Formula	Symmetry	Method	Remark	Magnetization M [μ_B/atom]
tetragonal Ti₂NbVW₂Zn	I4mm, no. 107	DFT (r2SCAN)	-	0.00
trigonal Cr₃Mo₈N₁₂	P-31m, no. 162	DFT (r2SCAN)	-	0.00
Nb2ReO3	P4/mmm	DFT (r2SCAN)	-	0.00
γ-LaB₃O₆	-	hybrid DFT (HSE06)	-	0.00
orthorhombic WTc₂H	Immm, no. 71	vdW-DF-cx	-	0.00
tetragonal TiWO₅	P4/nmm, no. 129	hybrid DFT (HSE06)	-	0.00
ZrAuGa	F-43m	HSEsol	-	0.00
monoclinic GaPSe₂S₂	C2, no. 5	r2SCAN+rVV10	-	0.00
orthorhombic TlTiO(AsO₄)	Pna2₁, no. 33	r2SCAN+U	-	0.00
monoclinic LiY₂S₃	C2/m, no. 12	DFT (r2SCAN)	-	0.00
monoclinic Lu₂CuMnO₆	P2₁/c, no. 14	r2SCAN+U	-	0.00
BiZr2O2	I4/mmm	DFT (r2SCAN)	-	0.00
monoclinic B₄O₃N₂	Cm, no. 8	r2SCAN+rVV10	-	0.00
α-GeSe	Pnma, no. 62	HSEsol	-	0.00
monoclinic BiAu₂SbTe₂	Cc, no. 9	r2SCAN+rVV10	-	0.00
NaUF4	P3	r2SCAN+U	the magnetic order is undecided	0.17
rhombohedral K₂Mg₂Zn₁₅	R-3m, no. 166	DFT (r2SCAN)	-	0.00
Tl4(TeO3)3	R3	hybrid DFT (HSE06)	-	0.00
trigonal AgScS₂	P-3m1, no. 164	r2SCAN+rVV10	-	0.00
rhombohedral Co₄PtGa₅	R-3m, no. 166	DFT (r2SCAN)	-	0.00
hexagonal Li₄O(O₂)	P-6m2, no. 187	DFT (r2SCAN)	-	0.00
cubic AlP₃N₆	Ia-3, no. 206	DFT (r2SCAN)	-	0.00
monoclinic Ca₂PbGeTe₄	Pm, no. 6	r2SCAN+rVV10	-	0.00
Ga3Mo4Se10S	P3	r2SCAN+rVV10	-	0.00
Sr7Ru3O13	P4/mmm	DFT (r2SCAN)	the magnetic order is undecided	0.26
half-Heusler ZrRhSb	-	DFT (r2SCAN)	-	0.00
tetragonal AuI	P4₂/ncm, no. 138	DFT (r2SCAN)	-	0.00
orthorhombic CrVO₂(OH)₂	Pmn2₁, no. 31	r2SCAN+rVV10	-	0.62
monoclinic Ta₂SiTe₄	P2₁/c, no. 14	r2SCAN+rVV10	-	0.00
hexagonal AlTaN₂	P6₃/mmc, no. 194	DFT (r2SCAN)	-	0.00
Ba2Mg3F10	C2/m	DFT (r2SCAN)	-	0.00
hexagonal Hf₄InGaC₂	P-6m2, no. 187	DFT (r2SCAN)	-	0.00